Relaxed structures from a DFT study of an O vacancy near the interface of SiO2 on the polar faces of 4H-SiC (model 3)

They can include metastable forms and reference structures, such as a clean host or a free molecule. Learned potentials proposed many of the starting structures, and made any amorphous part.

A periodic cell (C91H8O61Si119), relaxed in HSE06:
279
Lattice="11.0972 0 0 -0.4268 11.089 0 -0.2774 0.1456 26.3739" pbc="T T T"
C 4.122 4.505 0.621
C 3.298 7.497 0.584
C 8.03 0.823 0.663
C 5.03 1.547 0.713
C 1.953 2.189 0.742
C 10.133 3.032 0.736
C 7.132 3.788 0.708
C 5.521 9.672 0.667
C 0.032 0.062 0.754
C 1.163 5.235 0.752
C 9.306 5.989 0.793
C 6.322 6.729 0.775
C 0.353 8.183 0.811
C 8.536 8.96 0.826
C 2.414 10.425 0.82
Si 3.711 2.762 1.246
Si 9.772 1.282 1.277
Si 6.735 2.048 1.325
Si 0.732 3.51 1.34
Si 8.854 4.262 1.331
Si 5.846 5.003 1.323
Si 2.874 5.755 1.271
Si 5.028 7.965 1.298
Si 7.197 10.196 1.334
Si 4.192 10.902 1.278
Si -0.094 6.47 1.377
Si 8.036 7.211 1.376
Si 2.047 8.671 1.372
Si 10.24 9.452 1.422
Si 1.626 0.553 1.616
C 9.734 1.286 3.199
C 6.732 2.032 3.207
C 3.724 2.77 3.17
C 0.753 3.508 3.232
C 8.861 4.249 3.222
C 5.861 4.992 3.207
C 2.891 5.743 3.181
C 5.019 7.956 3.197
C 7.183 10.168 3.218
C 4.175 10.897 3.193
C -0.091 6.468 3.258
C 8.024 7.217 3.251
C 2.053 8.676 3.26
C 10.189 9.435 3.295
C 1.621 0.551 3.408
Si 6.312 0.301 3.837
Si 8.446 2.518 3.838
Si 5.439 3.265 3.823
Si 2.464 4.012 3.83
Si 7.581 5.481 3.848
Si 4.589 6.23 3.834
Si 6.732 8.442 3.845
Si 3.35 1.056 3.884
Si 0.318 1.801 3.904
Si 10.572 4.745 3.864
Si 1.618 6.955 3.871
Si 9.734 7.704 3.886
Si 3.753 9.179 3.86
Si 0.779 9.894 3.946
Si 8.889 10.66 3.87
C 6.309 0.297 5.732
C 8.444 2.517 5.734
C 5.447 3.261 5.72
C 2.468 4.007 5.732
C 7.583 5.479 5.739
C 4.593 6.225 5.729
C 6.728 8.435 5.739
C 3.336 1.05 5.769
C 0.327 1.793 5.783
C 10.579 4.745 5.755
C 1.618 6.958 5.762
C 9.727 7.701 5.773
C 3.747 9.18 5.754
C 0.77 9.907 5.818
C 8.875 10.653 5.761
Si 6.73 2.025 6.344
Si 5.87 4.989 6.348
Si 1.618 0.558 6.402
Si 9.72 1.289 6.38
Si 3.747 2.779 6.366
Si 0.764 3.519 6.383
Si 8.87 4.247 6.357
Si 2.894 5.727 6.373
Si -0.088 6.471 6.388
Si 8.014 7.206 6.365
Si 5.021 7.943 6.369
Si 2.049 8.675 6.409
Si 10.151 9.421 6.41
Si 7.163 10.153 6.367
Si 4.179 10.899 6.378
C 6.726 2.019 8.226
C 3.738 2.774 8.247
C 8.878 4.25 8.236
C 5.867 4.987 8.232
C 8.019 7.206 8.247
C 1.611 0.557 8.295
C 9.722 1.282 8.254
C 0.767 3.516 8.271
C 2.888 5.727 8.263
C -0.084 6.478 8.276
C 5.015 7.936 8.256
C 2.041 8.677 8.296
C 10.151 9.423 8.3
C 7.163 10.142 8.253
C 4.169 10.894 8.259
Si 7.161 3.754 8.828
Si 10.995 0.06 8.927
Si 8.014 0.783 8.856
Si 5.008 1.538 8.866
Si 2.046 2.285 8.916
Si 10.152 3.004 8.87
Si 4.156 4.49 8.883
Si 1.185 5.241 8.909
Si 9.305 5.981 8.876
Si 6.313 6.714 8.861
Si 3.312 7.441 8.918
Si 0.335 8.198 8.943
Si 8.449 8.918 8.916
Si 5.45 9.66 8.879
Si 2.463 10.404 8.913
C 8.006 0.768 10.727
C 4.995 1.534 10.749
C 10.152 2.992 10.747
C 7.164 3.753 10.689
C 6.32 6.715 10.736
C -0.112 0.066 10.836
C 2.048 2.29 10.823
C 4.146 4.489 10.774
C 1.177 5.243 10.806
C 9.322 5.984 10.758
C 3.3 7.434 10.826
C 8.458 8.905 10.827
C 5.445 9.65 10.763
C 2.457 10.407 10.806
C 0.339 8.211 10.863
Si 6.724 2.02 11.272
Si 8.883 4.247 11.298
Si 5.876 4.985 11.291
Si 1.609 0.561 11.432
Si 9.668 1.293 11.421
Si 0.74 3.518 11.405
Si 8.026 7.158 11.426
Si 5.026 7.918 11.38
Si 7.157 10.138 11.379
Si 4.174 10.89 11.385
Si 3.764 2.779 11.463
Si 2.872 5.703 11.467
Si -0.085 6.479 11.459
Si 2.052 8.698 11.488
Si 10.15 9.439 11.51
C 6.716 1.995 13.081
C 8.909 4.257 13.118
C 5.857 4.988 13.104
C 1.607 0.593 13.314
C 9.61 1.305 13.346
C 0.708 3.523 13.284
C 8.03 7.106 13.348
C 5.03 7.88 13.251
C 7.141 10.109 13.254
C 4.192 10.882 13.268
C 3.798 2.782 13.443
C 2.862 5.679 13.422
C -0.062 6.49 13.38
C 2.083 8.726 13.423
C 10.153 9.465 13.47
Si 6.325 0.332 13.763
Si 0.239 1.8 13.83
Si 8.282 2.658 13.842
Si 4.631 6.137 13.842
Si 6.743 8.348 13.826
Si 3.362 1.022 13.912
Si 5.652 3.303 13.872
Si 10.51 4.763 13.884
Si 7.536 5.265 13.861
Si 2.39 3.916 14.027
Si 1.651 7 14.03
Si 9.713 7.687 14.003
Si 3.86 9.158 13.956
Si 8.775 10.666 13.993
Si 0.805 9.997 14.057
C 7.164 3.732 15.083
O 6.441 0.548 15.379
O 0.092 1.874 15.441
O 4.839 5.92 15.449
O 6.716 8.233 15.45
O 3.42 0.827 15.534
O 10.193 4.826 15.515
H 9.691 7.657 15.485
O 4.238 9.118 15.587
O 8.449 10.688 15.627
O 2.053 3.639 15.659
O 1.772 7.204 15.668
O 1 10.249 15.702
H 7.166 3.725 16.168
Si 7.094 11.09 16.446
Si 1.019 2.653 16.502
Si 5.56 8.708 16.475
Si 2.385 0.166 16.585
Si 4.7 6.006 17.044
Si 10.506 4.875 17.1
Si 1.854 6.757 17.222
O 1.706 1.455 17.319
O 6.299 9.919 17.26
O 7.86 1.18 17.478
O 0.016 3.43 17.502
O 0.572 5.88 17.477
O 3.168 5.875 17.478
O 5.237 7.481 17.479
O 5.464 4.769 17.73
O 2.673 10.521 17.819
O 9.329 5.442 18.06
O 1.81 7.828 18.433
Si 7.559 1.622 18.98
O 7.014 3.146 19.04
Si 5.682 4.059 19.165
Si 2.525 10.525 19.43
Si 9.592 6.2 19.495
O 10.517 7.549 19.495
O 4.426 3.146 19.626
O 6.446 0.675 19.694
Si 0.904 8.175 19.743
O 8.945 1.462 19.802
O 1.116 9.794 19.842
O 3.791 9.639 19.936
O 8.139 6.67 20
O 2.983 0.935 20.062
O 5.902 5.245 20.23
O 5.862 7.906 20.45
O 10.279 5.077 20.454
Si 6.702 6.553 20.719
Si 3.769 2.176 20.758
Si 4.764 8.95 21.023
O 1.382 7.611 21.194
Si 6.208 0.621 21.306
Si 9.042 1.454 21.412
O 4.934 1.53 21.682
O 2.832 3.056 21.736
O 5.563 10.168 21.753
O 9.731 2.827 21.853
Si 10.301 4.329 21.887
O 9.851 0.178 22.002
O 7.519 1.291 21.979
O 3.84 8.117 22.037
O 2.833 5.691 22.104
O 6.958 6.322 22.298
Si 2.504 7.264 22.308
O 0.67 4.274 22.535
Si 2.277 4.272 22.644
O 9.344 5.172 22.854
Si 8.11 6.03 23.375
Si 9.388 10.782 23.552
O 8.734 7.44 23.846
O 2.08 7.591 23.873
O -0.199 11.024 24.13
O 2.707 4.185 24.217
Si 8.243 8.888 24.339
O 8.92 0.705 24.44
O 6.62 8.872 24.491
O 7.507 5.26 24.648
O 6.254 0.199 24.716
O 7.37 2.603 24.672
O 5.242 3.997 24.662
O 4.066 9.07 24.67
O 4.128 6.369 24.772
Si 3.921 4.791 25.126
Si 3.241 7.715 25.054
Si 7.552 1.09 25.187
Si 6.749 3.963 25.24
Si 5.429 9.767 25.182
Si 0.802 0.396 25.563
O 1.354 1.966 25.717
O 8.744 9.188 25.842
O 1.735 10.561 25.787
H 4.757 1.681 25.99
H 9.888 3.201 26.012
H 0.831 5.375 26.028
H 9.051 6.155 26.076
H 6.084 6.871 26.055
H 0.07 8.342 26.09

A periodic cell (C182H16O123Si238), relaxed in HSE06:
559
Lattice="10.6704 11.089 0 -11.524 11.089 0 -0.2774 0.1456 26.3739" pbc="T T T"
C 4.125 4.5 0.615
C 3.287 7.492 0.59
C 3.675 15.588 0.631
C 2.858 18.577 0.587
C 1.949 2.184 0.738
C -0.974 3.022 0.736
C 1.157 5.227 0.749
C -5.579 9.654 0.67
C 5.51 9.665 0.685
C -3.485 11.895 0.665
C 7.595 11.899 0.676
C -6.492 12.624 0.699
C 4.593 12.626 0.73
C -1.39 14.115 0.74
C -4.385 14.869 0.688
C 6.682 14.857 0.716
C 0.027 0.059 0.762
C -1.802 5.974 0.789
C -4.788 6.714 0.777
C 6.318 6.725 0.771
C 0.343 8.176 0.8
C -2.569 8.969 0.804
C -8.689 10.419 0.82
C 2.414 10.419 0.842
C -0.385 11.15 0.75
C 1.53 13.28 0.769
C 0.725 16.321 0.761
C -2.226 17.076 0.795
C -0.089 19.271 0.812
C 8.52 8.974 0.85
Si -7.813 13.844 1.235
Si -1.333 1.274 1.284
Si 0.724 3.503 1.338
Si -2.259 4.25 1.327
Si 2.87 5.747 1.268
Si -6.081 7.951 1.304
Si 5.019 7.957 1.304
Si -3.908 10.189 1.345
Si -6.909 10.891 1.27
Si 4.186 10.895 1.3
Si -1.747 12.364 1.278
Si -4.784 13.128 1.31
Si 6.297 13.123 1.341
Si 3.281 13.848 1.268
Si -2.672 15.347 1.329
Si -5.674 16.084 1.312
Si 5.404 16.081 1.328
Si 2.434 16.84 1.281
Si -0.103 6.461 1.371
Si -3.069 7.206 1.358
Si 2.037 8.663 1.377
Si -0.861 9.45 1.409
Si 7.181 10.194 1.363
Si 0.301 14.597 1.353
Si -0.531 17.557 1.381
Si -3.494 18.301 1.373
Si 1.609 19.755 1.372
Si -1.293 20.541 1.433
Si -9.901 11.639 1.617
Si 1.198 11.638 1.632
C 0.747 3.503 3.23
C -2.246 4.242 3.22
C 2.886 5.736 3.179
C -3.08 7.217 3.238
C -6.086 7.949 3.2
C 5.012 7.949 3.201
C -3.922 10.165 3.224
C 7.17 10.167 3.24
C -6.927 10.892 3.189
C 4.168 10.892 3.211
C -1.792 12.371 3.201
C 9.301 12.37 3.205
C -4.794 13.117 3.197
C 6.298 13.114 3.22
C -7.803 13.854 3.162
C 3.293 13.856 3.186
C 0.321 14.595 3.242
C -2.667 15.334 3.221
C -5.664 16.076 3.199
C 5.425 16.076 3.212
C 2.456 16.829 3.189
C -0.098 6.463 3.253
C 2.044 8.67 3.263
C -0.916 9.43 3.285
C -0.525 17.555 3.262
C -3.507 18.306 3.25
C 1.618 19.762 3.261
C -1.341 20.522 3.304
C -9.907 11.637 3.409
C 1.188 11.636 3.421
Si 2.459 4.006 3.825
Si -3.524 5.479 3.843
Si 4.584 6.222 3.832
Si -4.372 8.438 3.844
Si -5.219 11.389 3.835
Si -3.083 13.604 3.835
Si 8.012 13.603 3.843
Si -6.088 14.349 3.815
Si 5.007 14.35 3.834
Si 2.031 15.099 3.84
Si -3.948 16.568 3.846
Si 4.154 17.314 3.84
Si 0.312 1.797 3.905
Si -0.533 4.74 3.86
Si 1.611 6.948 3.87
Si -1.37 7.7 3.88
Si 6.724 8.438 3.852
Si -7.352 9.176 3.859
Si 3.744 9.173 3.866
Si 0.77 9.889 3.948
Si -2.214 10.657 3.869
Si 8.881 10.658 3.878
Si 5.876 11.388 3.855
Si -8.178 12.141 3.88
Si 2.917 12.141 3.896
Si -0.115 12.887 3.911
Si -0.958 15.832 3.868
Si 1.184 18.042 3.876
Si -1.797 18.791 3.89
Si 0.347 20.981 3.95
C 2.463 4.004 5.728
C -3.52 5.478 5.737
C 4.588 6.22 5.728
C -4.374 8.432 5.738
C 6.722 8.432 5.744
C -5.22 11.385 5.73
C 5.875 11.384 5.746
C -3.085 13.604 5.732
C 8.011 13.604 5.739
C -6.081 14.348 5.715
C 5.015 14.348 5.728
C 2.036 15.095 5.739
C -3.946 16.566 5.738
C 4.16 17.311 5.733
C 0.322 1.79 5.784
C -0.524 4.742 5.753
C 1.612 6.954 5.761
C -1.376 7.698 5.769
C -7.356 9.178 5.754
C 3.74 9.175 5.759
C 0.762 9.903 5.819
C -2.227 10.65 5.76
C 8.869 10.651 5.768
C -8.192 12.137 5.767
C 2.903 12.137 5.779
C -0.105 12.88 5.788
C -0.951 15.833 5.759
C 1.185 18.046 5.767
C -1.803 18.788 5.777
C 0.338 20.994 5.821
Si -4.799 13.113 6.342
Si -5.658 16.074 6.346
Si 0.759 3.517 6.381
Si -2.232 4.246 6.356
Si 2.889 5.723 6.372
Si -0.094 6.467 6.386
Si -3.088 7.204 6.364
Si -6.081 7.941 6.369
Si 5.015 7.938 6.371
Si 2.042 8.671 6.41
Si -0.953 9.417 6.41
Si -3.939 10.151 6.365
Si 7.158 10.15 6.373
Si -6.922 10.897 6.377
Si 4.173 10.895 6.386
Si -9.91 11.646 6.402
Si 1.185 11.644 6.406
Si -1.81 12.376 6.381
Si 9.288 12.376 6.383
Si 6.298 13.113 6.352
Si -7.781 13.865 6.363
Si 3.315 13.866 6.373
Si 0.332 14.606 6.388
Si -2.659 15.334 6.357
Si 5.439 16.076 6.351
Si 2.461 16.815 6.378
Si -0.52 17.558 6.391
Si -3.515 18.292 6.368
Si 1.617 19.762 6.411
Si -1.378 20.508 6.413
C -2.224 4.249 8.236
C -3.082 7.204 8.246
C -4.802 13.107 8.224
C 6.295 13.107 8.232
C -7.789 13.862 8.244
C -2.65 15.337 8.236
C -5.661 16.074 8.231
C 5.437 16.075 8.235
C -3.508 18.293 8.25
C 0.763 3.515 8.27
C 2.884 5.725 8.261
C -0.089 6.476 8.274
C -6.086 7.935 8.256
C 5.011 7.934 8.258
C 2.036 8.675 8.297
C -0.951 9.421 8.299
C -3.939 10.141 8.251
C 7.159 10.14 8.258
C -6.932 10.893 8.258
C 4.164 10.892 8.265
C -9.916 11.645 8.295
C 1.179 11.644 8.298
C -1.806 12.369 8.255
C 9.292 12.37 8.257
C 3.307 13.862 8.252
C 0.337 14.603 8.274
C 2.457 16.815 8.266
C -0.514 17.566 8.279
C 1.611 19.765 8.298
C -1.376 20.51 8.302
Si -3.939 3.753 8.831
Si -4.367 14.841 8.828
Si -0.106 0.059 8.928
Si 2.043 2.284 8.914
Si -0.948 3.004 8.87
Si 4.153 4.489 8.881
Si 1.182 5.24 8.907
Si -1.796 5.98 8.875
Si -4.787 6.713 8.863
Si 6.31 6.712 8.863
Si 3.308 7.438 8.918
Si 0.33 8.196 8.943
Si -2.653 8.916 8.915
Si -5.65 9.658 8.878
Si 5.447 9.657 8.882
Si -8.637 10.403 8.912
Si 2.459 10.402 8.915
Si -0.534 11.147 8.928
Si -3.514 11.871 8.855
Si 7.584 11.871 8.859
Si -6.519 12.626 8.864
Si 4.578 12.625 8.87
Si 1.615 13.372 8.919
Si -1.376 14.092 8.871
Si 3.726 15.578 8.887
Si 0.755 16.329 8.912
Si -2.222 17.069 8.877
Si 2.882 18.528 8.92
Si -0.095 19.286 8.945
Si -3.078 20.004 8.919
C -0.948 2.992 10.747
C -3.935 3.753 10.692
C -4.779 6.714 10.738
C -3.521 11.857 10.725
C 7.577 11.857 10.729
C -6.531 12.623 10.746
C -1.375 14.08 10.748
C -4.362 14.842 10.689
C -5.206 17.803 10.737
C -0.114 0.066 10.837
C 4.144 4.489 10.773
C 1.175 5.242 10.805
C -1.778 5.983 10.758
C 3.298 7.433 10.826
C -2.642 8.904 10.826
C -5.654 9.648 10.762
C 5.443 9.649 10.765
C -8.642 10.406 10.805
C 2.454 10.406 10.807
C -0.542 11.154 10.836
C 4.566 12.623 10.751
C -9.478 13.379 10.821
C 1.619 13.378 10.825
C 3.717 15.577 10.777
C 0.749 16.331 10.809
C -2.204 17.072 10.76
C 2.872 18.522 10.828
C -3.067 19.993 10.83
C 0.336 8.21 10.862
C -0.09 19.3 10.864
Si -2.216 4.247 11.299
Si -5.223 4.985 11.294
Si -4.803 13.109 11.27
Si 6.295 13.109 11.273
Si -2.643 15.335 11.299
Si -5.65 16.074 11.292
Si 0.738 3.517 11.404
Si -3.074 7.157 11.426
Si -6.074 7.917 11.382
Si 5.023 7.918 11.38
Si -3.943 10.137 11.376
Si 7.155 10.137 11.38
Si -6.926 10.89 11.382
Si 4.17 10.891 11.385
Si -9.917 11.65 11.431
Si 1.179 11.649 11.433
Si -1.859 12.381 11.419
Si 9.24 12.382 11.421
Si 0.311 14.606 11.405
Si -3.5 18.246 11.428
Si 2.87 5.703 11.466
Si -0.087 6.478 11.458
Si -9.047 8.698 11.488
Si 2.049 8.698 11.487
Si -0.949 9.438 11.508
Si -7.763 13.868 11.46
Si 3.334 13.867 11.466
Si 2.444 16.792 11.471
Si -0.513 17.568 11.459
Si -1.375 20.528 11.511
C -2.189 4.257 13.12
C -5.241 4.988 13.107
C -4.809 13.086 13.078
C 6.288 13.086 13.081
C -2.616 15.347 13.12
C -5.669 16.078 13.104
C -3.957 10.109 13.249
C 0.708 3.524 13.283
C -3.069 7.107 13.348
C -6.069 7.88 13.254
C 5.028 7.883 13.251
C 7.14 10.111 13.253
C -6.907 10.883 13.264
C 4.189 10.884 13.268
C -9.917 11.683 13.312
C 1.178 11.683 13.315
C -1.916 12.394 13.344
C 9.183 12.395 13.346
C 0.281 14.613 13.284
C 2.861 5.681 13.422
C -0.063 6.49 13.379
C -9.015 8.726 13.424
C 2.081 8.727 13.421
C -7.728 13.874 13.438
C 3.369 13.872 13.445
C 2.436 16.768 13.428
C -0.488 17.582 13.378
C -3.496 18.196 13.351
C -0.945 9.464 13.468
C -1.371 20.555 13.472
Si 0.239 1.801 13.83
Si -2.816 2.659 13.843
Si 4.63 6.14 13.843
Si -4.356 8.35 13.826
Si 6.741 8.351 13.828
Si -5.201 11.422 13.757
Si 5.896 11.423 13.761
Si -0.191 12.89 13.83
Si -3.244 13.748 13.842
Si -0.587 4.764 13.884
Si -3.562 5.266 13.862
Si -8.163 12.115 13.905
Si 2.932 12.113 13.914
Si -5.875 14.393 13.87
Si 5.223 14.392 13.873
Si -1.012 15.855 13.88
Si -3.989 16.355 13.861
Si 4.205 17.226 13.85
Si 2.389 3.918 14.025
Si 1.648 7.002 14.027
Si -1.385 7.687 14.002
Si -7.239 9.16 13.954
Si 3.857 9.161 13.954
Si -2.323 10.665 13.987
Si 8.774 10.667 13.992
Si 1.961 15.006 14.03
Si 1.224 18.09 14.032
Si -1.811 18.777 14.004
Si -10.291 9.999 14.058
Si 0.803 9.998 14.058
C -3.934 3.733 15.084
C -4.363 14.822 15.082
O 0.094 1.875 15.441
O -4.383 8.24 15.449
O -5.083 11.637 15.372
O 6.012 11.641 15.376
O -0.343 12.966 15.441
O -0.902 4.827 15.517
O 4.842 5.933 15.451
H -1.408 7.658 15.484
O 6.711 8.242 15.451
O -8.1 11.93 15.527
O 2.989 11.922 15.536
O -1.318 15.928 15.511
O 4.424 17.007 15.459
H -1.833 18.747 15.486
O -6.861 9.126 15.585
O 4.234 9.13 15.584
O -2.647 10.681 15.62
O 8.449 10.691 15.625
O 2.054 3.641 15.656
O 1.767 7.211 15.664
O -10.086 10.252 15.702
O 1 10.251 15.703
O 1.619 14.729 15.661
O 1.347 18.289 15.671
H -3.931 3.725 16.168
H -4.361 14.815 16.166
Si -3.999 11.09 16.436
Si 7.096 11.099 16.442
Si 1.022 2.654 16.502
Si -5.538 8.719 16.474
Si 5.556 8.725 16.474
Si 0.581 13.745 16.504
Si -9.128 11.262 16.58
Si 1.955 11.259 16.587
Si 4.697 6.03 17.045
Si -0.586 4.876 17.101
Si -1.01 15.98 17.095
Si 4.288 17.105 17.055
Si 1.852 6.766 17.217
Si 1.44 17.848 17.226
O -4.797 9.929 17.258
O 6.298 9.934 17.259
O -9.814 12.545 17.318
O 1.269 12.545 17.32
O 0.022 3.433 17.503
O 0.574 5.886 17.476
O 3.164 5.883 17.471
O -5.861 7.498 17.482
O 5.223 7.506 17.482
O -3.649 12.275 17.455
O 7.438 12.285 17.463
O -0.424 14.526 17.499
O 0.164 16.966 17.494
O 2.754 16.966 17.483
O -6.056 15.901 17.748
O -8.389 10.541 17.807
O 2.679 10.529 17.82
O 5.071 15.896 17.769
O -2.195 16.582 18.026
O -1.759 5.441 18.067
O 1.814 7.841 18.424
O 1.401 18.934 18.425
Si -3.959 12.735 18.948
Si 7.153 12.713 18.973
O -4.524 14.246 18.997
O 6.625 14.242 19.047
Si -5.833 15.176 19.172
Si 5.296 15.16 19.191
Si -8.541 10.544 19.418
Si 2.545 10.53 19.433
Si -1.911 17.37 19.441
O -1.016 18.738 19.426
Si -1.494 6.211 19.495
O -0.566 7.557 19.492
O 4.038 14.239 19.63
O -7.091 14.27 19.637
Si 0.918 8.182 19.742
O -5.036 11.763 19.681
O 6.038 11.768 19.684
Si 0.48 19.311 19.717
O -9.962 9.835 19.818
O 8.545 12.523 19.781
O -2.564 12.653 19.764
O -7.297 9.63 19.921
O 3.813 9.643 19.934
O 1.138 9.798 19.853
O -2.949 6.692 19.981
O -3.366 17.801 19.974
O -8.492 12.036 20.063
O 2.586 12.031 20.061
O -5.141 5.226 20.291
O -5.57 16.334 20.259
O -1.15 16.29 20.39
O -0.819 5.095 20.471
O -5.243 7.888 20.458
O 5.871 7.898 20.474
Si -4.362 6.566 20.739
Si -4.779 17.654 20.731
Si -7.716 13.278 20.766
Si 3.38 13.266 20.758
Si -6.34 8.937 21.02
Si 4.779 8.954 21.031
O 1.4 7.601 21.185
O 0.927 18.74 21.179
Si -5.279 11.69 21.292
Si 5.812 11.71 21.298
Si 8.649 12.522 21.391
Si -2.495 12.749 21.367
O -5.545 10.16 21.744
O 5.593 10.17 21.749
O -6.528 12.638 21.668
O 4.54 12.615 21.683
O 2.463 14.15 21.744
O -1.29 2.79 21.811
O -8.66 14.141 21.754
O -2.13 14.247 21.781
Si -1.213 15.561 21.828
Si -0.774 4.31 21.882
O -7.278 8.107 22.026
O 3.843 8.139 22.049
O 9.428 11.236 21.999
O -1.408 11.745 21.996
O -3.944 12.307 21.969
O 7.124 12.39 21.959
O 2.862 5.697 22.109
O 2.325 16.784 22.088
O -4.055 6.396 22.317
Si 2.514 7.269 22.309
O -4.468 17.435 22.304
Si 2.039 18.365 22.296
O 0.229 15.221 22.438
O 0.695 4.29 22.526
Si 2.302 4.278 22.645
Si 1.828 15.342 22.624
O -1.955 16.557 22.833
O -1.765 5.082 22.875
O -2.265 9.63 23.262
Si -2.98 5.948 23.421
Si -1.563 11.071 23.446
Si -3.323 17.152 23.392
Si 9.371 10.781 23.557
O 2.07 7.59 23.87
O 1.63 18.684 23.867
O -2.818 18.541 24.016
O -2.345 7.252 24.116
O -11.313 11.007 24.138
O -0.092 11.089 24.111
O 2.724 4.189 24.22
O 2.219 15.287 24.21
Si -2.945 8.705 24.397
Si 8.198 8.919 24.38
O 8.488 11.817 24.43
O -4.553 8.658 24.536
O 6.577 8.854 24.506
O -2.488 11.887 24.475
O -3.672 5.167 24.625
O -6.25 15.156 24.636
O -3.87 16.209 24.569
O -7.06 9.064 24.678
O 4.029 9.089 24.688
O -5.133 11.147 24.681
O 5.818 11.269 24.727
O -4.249 13.606 24.664
O 6.884 13.649 24.677
O 4.739 15.022 24.682
O 4.122 6.39 24.777
O 3.668 17.437 24.769
Si 3.934 4.809 25.123
Si -7.881 7.703 25.051
Si 3.22 7.723 25.06
Si 3.442 15.862 25.13
Si -5.66 9.684 25.19
Si 5.401 9.761 25.201
Si -3.916 12.125 25.186
Si 7.118 12.152 25.2
Si -4.75 15.019 25.211
Si 6.25 14.991 25.252
Si -10.735 11.475 25.567
Si 0.413 11.503 25.577
O 1.343 1.957 25.716
O 0.953 13.07 25.742
O -2.44 9.309 25.8
O -9.375 10.553 25.789
O 1.756 10.566 25.806
O -2.838 20.397 25.866
H -1.221 3.186 26.012
H 0.827 5.366 26.026
H -6.762 12.757 25.975
H 4.317 12.758 26.008
H -1.628 14.286 26.017
H 0.394 16.459 26.037
H -2.051 6.14 26.072
H -5.04 6.846 26.057
H 6.076 6.875 26.05
H 0.065 8.334 26.078
H -2.477 17.244 26.079
H -0.376 19.43 26.09
